Simulation summary

r2SCAN meta-GGA predicts that hexagonal CaAg6Ga4 (P-6m2, no. 187) has a minimum Ag–Ga interatomic distance of 2.59 Å and a minimum Ca–Ga interatomic distance of 3.36 Å.
r2SCAN meta-GGA gives tetragonal CrPd14Te (P4/mmm, no. 123) a minimum Cr–Pd interatomic distance of 2.75 Å, a nearest-neighbour Pd–Pd distance of 2.76 Å and a minimum Pd–Te interatomic distance of 2.78 Å.
r2SCAN meta-GGA predicts that orthorhombic RhPd5Al6 (Cmmm, no. 65) has a minimum Rh–Al interatomic distance of 2.60 Å and a minimum Pd–Al interatomic distance of 2.62 Å.
r2SCAN meta-GGA gives monoclinic La2Mg3Pt2Al (Cm, no. 8) a minimum Pt–Al interatomic distance of 2.64 Å, a minimum Mg–Pt interatomic distance of 2.69 Å and a minimum La–Pt interatomic distance of 2.87 Å.
r2SCAN meta-GGA gives tetragonal Hf2MoRu (P4/mmm, no. 123) a minimum Hf–Mo interatomic distance of 2.83 Å and a minimum Hf–Ru interatomic distance of 2.83 Å.
r2SCAN+U predicts that monoclinic Sr3CoSb2O9 (C2/m, no. 12) has a minimum Sb–O interatomic distance of 1.94 Å, a minimum Co–O interatomic distance of 2.07 Å and a minimum Sr–O interatomic distance of 2.52 Å.
r2SCAN meta-GGA gives tetragonal LaCu2Ga2 (I4/mmm, no. 139) a minimum Cu–Ga interatomic distance of 2.47 Å and a minimum La–Cu interatomic distance of 3.27 Å.
r2SCAN meta-GGA gives monoclinic Sr2Mg2Ag (C2/c, no. 15) a minimum Mg–Ag interatomic distance of 2.83 Å and a minimum Sr–Ag interatomic distance of 3.41 Å.
r2SCAN+rVV10 predicts that monoclinic KYSiSe4 (P21, no. 4) has a minimum Si–Se interatomic distance of 2.24 Å, a minimum Y–Se interatomic distance of 2.90 Å and a minimum K–Se interatomic distance of 3.28 Å.
r2SCAN+U gives trigonal NaCeCdCl6 (P-31c, no. 163) a minimum Cd–Cl interatomic distance of 2.65 Å, a minimum Ce–Cl interatomic distance of 2.78 Å and a minimum Na–Cl interatomic distance of 2.86 Å.
r2SCAN+rVV10 predicts that FePtSe4 (C2/m) has a minimum Fe–Se interatomic distance of 2.44 Å and a minimum Pt–Se interatomic distance of 2.50 Å.
r2SCAN+rVV10 gives triclinic PdTeIBr (P-1, no. 2) a minimum Pd–Te interatomic distance of 2.60 Å, a minimum Te–Br interatomic distance of 2.66 Å and a minimum Pd–I interatomic distance of 2.73 Å.